First-principles data

crystal	space group	system	theory	remark	result	expt.
ZrHfCo4Si4	P4/mmm	ε_[110] = +3.6%, uniaxial	PET-OMat-S (machine-learned potential)	-	volume 14 Å³/atom	-
SnHfO4	Cmmm	-	DFT-PBEsol	without LO-TO splitting	highest zone-center phonon 762 cm-1	-
AlIn3Sc2N6	Amm2	ε_[010] = -3%, uniaxial	DFT-PBEsol	-	lattice constant a 4.567 Å; lattice constant b 4.416 Å; lattice constant c 13.58 Å; density 6.615 g/cm³; mean distance to the nearest neighbour 2.163 Å; shortest distance from In to its first shell of neighbours 2.208 Å	-
C5Si	P-3m1	-	DFT-PBEsol	-	transverse speed of sound in a polycrystal 9.379 km/s; elastic Debye temperature 1589 K	-
PbMgSe2	R3m	-	DFT-PBEsol	doubtful: the cell is unstable against strain in DFT	elastic constant C11 40.42 GPa; elastic constant C12 33.26 GPa; elastic constant C13 28.71 GPa; elastic constant C33 61.61 GPa; elastic constant C44 -17.60 GPa	-
MoSnO5	P21/m	+1.6% isotropic strain within the (001) plane	DFT (LDA)	doubtful	hole mass (harmonic mean over directions) 3.349 m_e	-
SnSi5C6	Pm	+0.75% isotropic strain within the (001) plane	PET-MAD-S 1.6 (machine-learned potential)	-	volume 11 Å³/atom	-
Sc2ZrN2S2	P-6m2	on the lattice of In2ZrN2S2	HSEsol	-	calculated band gap 1.5 eV	-
HfSi	Cmmm	-	DFT-PBEsol	-	density 10.12 g/cm³; mean distance to the nearest neighbour 2.716 Å; lattice constant a 3.861 Å; lattice constant c 3.821 Å; mean distance from the Hf site to its 12 nearest neighbours 2.902 Å	HfSi (FeB type, Pnma): density 10.27 g/cm³
Al2YLaO6	R32	ε_[0001] = -2.4%, uniaxial	DFT-HSE06	-	calculated band gap 6.2 eV	-
WMoO6	P4/mmm	+1% isotropic strain within the (001) plane	DFT-r2SCAN	-	energy relative to the unstrained cell 5.574 meV/atom; mean in-plane stress, positive in tension 6.344 GPa	-
SnInCu6	P4/mmm	-	DFT-PBE	-	density 8.779 g/cm³; mean distance to the nearest neighbour 2.729 Å; lattice constant a 3.902 Å; lattice constant c 7.639 Å; mean distance from the Cu site to its 12 nearest neighbours 2.740 Å	-
FeNiO2	P4/mmm	-	PET-OMat-S (machine-learned potential)	-	volume 10 Å³/atom	-
PbZrBa2O6	Fm-3m	-	DFT-PBE	-	shear modulus (Hill average) 74.00 GPa; Young's modulus (Hill average) 185.7 GPa; elastic constant C11 233.3 GPa; elastic constant C12 72.94 GPa; elastic constant C44 70.14 GPa	-
stannite SnCdCu2S4	I-42m	-	DFT-r2SCAN	-	formation energy -0.5 eV/atom	-
Al2ScN3	P3m1	+2% isotropic strain within the (0001) plane	GW (G0W0 from LDA)	-	calculated smallest direct gap 4.176 eV	-
bcc Fe	Im-3m	-	DFT-PBE	-	density 8.200 g/cm³; mean distance to the nearest neighbour 2.449 Å; lattice constant a 2.828 Å; mean distance from the Fe site to its 8 nearest neighbours 2.449 Å	density 7.87 g/cm³ (α, bcc, 298 K), a = 2.86 Å (α, bcc, 293 K)
Nb4AsP3	C2	sheared by +1.5% between the [001] and [010] axes	DFT-r2SCAN	-	calculated band gap 0.0 eV	-
tetragonal Nb4N3	-	sheared by +2.4% between the [110] and [001] axes	DFT-r2SCAN	-	density of states within about 0.2 eV of the Fermi level 0.372 states/eV per atom	-
TaGaSr2O6	Fm-3m	+3% isotropic strain within the (110) plane	DFT-PBEsol	without LO-TO splitting	highest zone-center phonon 815 cm-1	-
ScCu2AlO4	P-3m1	-	SevenNet-l3i5+D3(BJ) (machine-learned potential)	-	lowest optical phonon at the zone centre (negative if imaginary) 56.55 cm⁻¹	-
Se	C2/m	under an applied pressure of 2 GPa	DFT-r2SCAN	-	longest distance from Se to its first shell of neighbours 3.074 Å; change in volume -3.351 %	-
Cr2S3O10	P21/m	-	DFT-r2SCAN	-	magnetic moment 0.0 μB/atom	-
Al3P2As	P3m1	-	PET-OMAD-S (machine-learned potential)	-	elastic constant C44 35.06 GPa; Poisson's ratio (Hill average) 0.281; Vickers hardness (empirical estimate) 6.029 GPa; longitudinal speed of sound in a polycrystal 6.800 km/s; transverse speed of sound in a polycrystal 3.751 km/s; elastic Debye temperature 449.3 K	-